Task: estimate the ωB97X-D3(BJ) result for gaseous ScCl3(CO)⁺ (doublet, cation of: carbonyltrichloroscandium).
Answer: largest Cl-Sc-Cl angle 127 degrees